First-principles data

Task: estimate the G0W0 with the Bethe-Salpeter equation (from r2SCAN) result for ilmenite-type TlSbO3.
Answer: G0W0-BSE energy of the first direct exciton 4.18 eV and calculated excitonic binding energy entering the optical bandgap 0.37 eV

Q: What does r2SCAN+rVV10 give for Al5 S8 (F-43m)?
A: The elastic shear modulus is 29 GPa and the Young modulus is 76 GPa.

Task: estimate the Boltzmann equation in r2SCAN result for Tl2Cu2SnTe4 (Fmm2).
Answer: mean relative spectral width of the phonon modes at 300 K from Boltzmann transport theory at the r²SCAN level 14.92 %

Q: What does phonons alone in r2SCAN, at 300 K give for CrB-type YSi?
A: The conduction-electron mean free path at 300 K calculated with r2SCAN plus any correction for spin-orbit interaction is 8.4 nm and the intrinsic (phonon-limited) resistivity ρ_e-ph at T = 300 K (r²SCAN plus SOC correction, if any) is 23.57 μΩ-cm.

Q: What does HSE06 give for Bi2 Ca1 O9 Ta2 (I4/mmm)?
A: The calculated direct band gap is 4.19 eV and the calculated band gap with SOC is 3.23 eV.

Task: estimate the r2SCAN+rVV10 result for Gd2 Os1 (I4/mmm).
Answer: formation enthalpy -0.13 eV atom⁻¹

Task: estimate the HSE06 result for La1 Mo5 O8 (P2_1/c).
Answer: calculated band gap 0.17 eV

Task: estimate the r2SCAN+rVV10 result for SiO2 (I-42d).
Answer: ρ_calc 2.32 g/cm^3, energy above the convex hull of competing phases 20 meV atom⁻¹ and cohesive energy E_c 6.51 eV atom⁻¹
As measured, SiO2 (phase not stated) has a density of 2.65 g/cm³ (crystalline). As measured, SiO2 (α) has a cohesive energy of 1851 kJ/mol (0 K, from formation enthalpies).

Task: estimate the Boltzmann equation in PET-MAD, on a structure that the potential relaxed and DFT didn't, with Y's mass set to 45 result for YVO4 (I41/amd) (temperature: 300, mass of: Y, mass: 45.0).
Answer: mean phonon thermal conductivity at 300 K from ML-potential Boltzmann transport with mass substitution on one element 10.92 W/m·K, κ_L along the highest-κ_L direction with one element's mass modified (BTE, MLIP, 300 K) 15.17 W/m·K, smallest principal value of the MLIP-based BTE lattice thermal conductivity tensor at 300 K with the mass of one element artificially altered 8.79 W/m·K, MLIP-BTE phonon thermal conductivity anisotropy factor (highest/lowest direction) at 300 K with one element's atomic mass modified 1.73, average isotopically pure lattice thermal conductivity at 300 K (BTE, machine-learning potential, atomic mass of one element changed) 10.94 W/m·K and average fractional linewidth Γ/ω at T = 300 K from the ML-potential phonon BTE with a fictitious mass for one atomic species 1.67 %

Task: estimate the r²SCAN result for Ba1 Ga2 Ge1 Se6 (P1).
Answer: formation enthalpy -0.99 eV atom⁻¹

Task: estimate the r2SCAN+rVV10 result for Li2SiO3 (Cmc21).
Answer: net magnetic moment μ 0.00 μ_B/atom

Task: estimate the r²SCAN result for Ag3 Pd6 Sn1 (C2/m).
Answer: elastic shear modulus 40 GPa and Young modulus 111 GPa

Task: estimate the r²SCAN result for the (100) surface of ScZr3N4 (Cmmm).
Answer: surface energy γ 1.55 J m-2

Task: estimate the r²SCAN result for Sm2Pt2O7 (Fd-3m) (remark: 4f levels left out).
Answer: calculated band gap 1.51 eV

Q: What does r²SCAN give for Ga1 N1 Ti3(110) (Pm-3m)?
A: The surface energy γ is 2.07 J m-2.

Q: What does r²SCAN give for Fe1 Mn1 Si2(021) (P2_1)?
A: The surface energy γ is 1.91 J m-2.